Simulation summary

compound & space group & system & functional & remark & net magnetic moment [μB per atom] & experiment \\
\hline
MnFeCo3Pd3 & P4mm & - & RPBE & - & 1.60 & - \\
MnZn3 & Pm-3m & - & WC & not the ground state & 0.62 & - \\
Na2OsBr6 & Fm-3m & - & WC & - & 0.22 & - \\
VAsBr & - & sheet, +2% biaxial strain in its plane & DFT (PBE) & doubtful: the smearing may have much effect on the result & 0.23 & - \\
CdCl2-type CoCl2 & - & +1.6% uniaxial deformation along [11-20] & vdW-DF-C09 & - & 1.00 & - \\
perovskite LuCrO3 & - & P = 6 GPa & DFT (PBEsol) & not the ground state & 0.60 & - \\
Hf2VN3 & P2/m & - & DFT (PBEsol) & - & 0.22 & - \\
BiFeO3 & Pm-3m & - & HSE06 hybrid DFT & - & 1.00 & BiFeO3 (perovskite): saturation moment per atom 0.01 μB (in a saturating field, 5 K, weak ferromagnetism of canted antiferromagnet, epitaxial film, SQUID magnetometry) \\
Mn5FeGe2 & Amm2 & +3% shear strain between [100] and [010] & DFT (PBEsol) & - & 1.15 & - \\
La2MnFeO6 & R-3 & +2% uniaxial strain along [0001] & DFT (PBEsol) & not the ground state & 0.10 & - \\
Ba2Co2OS2F2 & I4/mmm & - & DFT (PBE) & - & 0.61 & - \\
Nb3Mo3CoAg & R3 & (0001) plane strained biaxially by +1.5% & WC & - & 0.16 & - \\
Fe2CoNi & Fm-3m & at 3 GPa & rVV10 & - & 1.91 & - \\
TiPt3Al6 & Amm2 & P = 5 GPa & r2SCAN meta-GGA & - & 0.19 & - \\
CuCo & P-6m2 & using the RhCo cell parameters & WC & - & 0.90 & - \\
NbMn2Al & Fm-3m & +1% biaxial strain in the (001) plane & DFT (PBE) & - & 0.50 & - \\
LiMnF3 & Pm-3m & - & PBE+U & - & 0.00 & - \\
Ca2NiWO6 & Fm-3m & on the lattice of Sr2NiWO6 & DFT (PBEsol) & - & 0.20 & - \\
L12 PtNi3 & - & P = 8 GPa & DFT-LDA & - & 0.48 & PtNi3 (Cu3Au type (L1_2), ordered, Pm-3m) at ambient pressure: saturation moment per atom 0.38 μB (annealed, ordered; extrapolated to 0 K) \\
ScTiO3 & R-3c & on the lattice of ScLuO3 & DFT (PBE) & - & 0.20 & - \\
Ag2Cu2TeO6 & C2/m & using the Na2Cu2TeO6 cell parameters & PBEsol+U & - & 0.00 & - \\
WMo2ReS8 & P3m1 & +1% biaxial strain in the (0001) plane & PBE+D3(BJ) & - & 0.04 & - \\
Fe3Ga & I4/mmm & - & DFT (PBEsol) & not the ground state & 0.36 & - \\
Re2Se3Te & P3m1 & - & PBE+rVV10L & - & 0.08 & - \\